Compound, Symmetry, Case, Method, Result, observed
trigonal ordered In0.25Al0.75N, P3m1, -, PBEsol, crystallographic density D_x 4.487 g/cm^3; nearest-neighbor distance averaged over all atoms 1.914 angstrom; lattice parameter a 3.207 angstrom; c-axis length 10.46 angstrom; average distance from the Al site to its 4 nearest neighbors 1.924 angstrom, -
monoclinic PdIr3Ge2Si2, Pm, -, PBE, crystallographic density D_x 11.91 g/cm^3; nearest-neighbor distance averaged over all atoms 2.450 angstrom; lattice parameter a 5.571 angstrom; lattice parameter b 3.507 angstrom; c-axis length 6.309 angstrom; conventional unit cell angle β 90.52 deg, -
tetragonal ZrVHg, I4mm, -, PBEsol, crystallographic density D_x 10.38 g/cm^3; nearest-neighbor distance averaged over all atoms 2.898 angstrom; lattice parameter a 2.913 angstrom; c-axis length 12.92 angstrom; average distance from the Zr site to its 12 nearest neighbors 2.988 angstrom, -
ZnSnO2, P4mm, -, PBE+D3(BJ), crystallographic density D_x 5.349 g/cm^3; nearest-neighbor distance averaged over all atoms 2.075 angstrom; lattice parameter a 3.888 angstrom; average distance from the Zn site to its 4 nearest neighbors 2.021 angstrom, -
cubic Zr4Co7Ge6, Im-3m, uniaxial [001] strain of +3%, PBE, crystallographic density D_x 8.119 g/cm^3; nearest-neighbor distance averaged over all atoms 2.512 angstrom; d_min(Ge–first shell) 2.416 angstrom; longest Ge bond length in the first coordination shell 2.895 angstrom; mean strain normal to the load axis -0.804 %, -
monoclinic MnCo2Ni3, C2/m, -, PBEsol, crystallographic density D_x 9.000 g/cm^3; nearest-neighbor distance averaged over all atoms 2.426 angstrom; lattice parameter a 7.896 angstrom; lattice parameter b 3.479 angstrom; c-axis length 4.963 angstrom; conventional unit cell angle β 109.2 deg, -
triclinic ordered YGaAl0.5In0.5N3, P1, "P1 ordering, 43% unlike pairs", PBE, crystallographic density D_x 5.342 g/cm^3; nearest-neighbor distance averaged over all atoms 2.015 angstrom; lattice parameter a 6.042 angstrom; lattice parameter b 8.051 angstrom; c-axis length 8.069 angstrom, -
cubic CaCd4La, F-43m, -, PBEsol, crystallographic density D_x 7.061 g/cm^3; nearest-neighbor distance averaged over all atoms 3.134 angstrom; lattice parameter a 8.394 angstrom; average distance from the Ca site to its 16 nearest neighbors 3.519 angstrom, -
rhombohedral sodium bismuthate, R3c, -, LDA, crystallographic density D_x 7.237 g/cm^3; nearest-neighbor distance averaged over all atoms 2.116 angstrom; lattice parameter a 5.621 angstrom, NaBiO3 (R-3): density 6.5 g/cm³ (given as relative density)
HfSnO4, P21/c, -, r2SCAN, crystallographic density D_x 8.128 g/cm^3; nearest-neighbor distance averaged over all atoms 2.064 angstrom; lattice parameter a 5.777 angstrom; lattice parameter b 4.790 angstrom; c-axis length 5.763 angstrom; conventional unit cell angle β 112.2 deg, -
trigonal SbNbS4, P3m1, -, PBE+D3(BJ), crystallographic density D_x 4.580 g/cm^3; nearest-neighbor distance averaged over all atoms 2.547 angstrom; lattice parameter a 3.495 angstrom; c-axis length 11.75 angstrom; average distance from the Nb site to its 6 nearest neighbors 2.501 angstrom, -
willemite-II silicon nitride, -, -, PBEsol, crystallographic density D_x 3.435 g/cm^3; nearest-neighbor distance averaged over all atoms 1.752 angstrom; lattice parameter a 6.474 angstrom; minimum pair distance r_min around Si sites 1.752 angstrom, Si3N4 (phase not stated): density 3.1 g/cm³ (bulk)
A15 vanadium-gallium, -, -, PBEsol, crystallographic density D_x 7.016 g/cm^3; nearest-neighbor distance averaged over all atoms 2.431 angstrom; lattice parameter a 4.723 angstrom; average distance from the V site to its 14 nearest neighbors 2.744 angstrom, "density 6.64 g/cm³ (x-ray lattice parameters), a = 4.816 Å (A15)"
tetragonal PbTiO3, P4mm, -, PBEsol, crystallographic density D_x 7.999 g/cm^3; nearest-neighbor distance averaged over all atoms 1.999 angstrom; lattice parameter a 3.875 angstrom, "density 7.96 g/cm³, a = 3.902, c = 4.156 Å (tetragonal perovskite, single crystal, 298 K, neutron diffraction)"
trigonal ZrSiC2, P3m1, -, PBE, crystallographic density D_x 4.426 g/cm^3; nearest-neighbor distance averaged over all atoms 2.000 angstrom; lattice parameter a 3.333 angstrom; c-axis length 16.76 angstrom; average distance from the Zr site to its 4 nearest neighbors 2.148 angstrom, -
cubic Ba2SnTiO6, Fm-3m, -, PBEsol, crystallographic density D_x 6.673 g/cm^3; nearest-neighbor distance averaged over all atoms 2.166 angstrom; lattice parameter a 8.117 angstrom; average distance from the Sn site to its 6 nearest neighbors 2.082 angstrom, -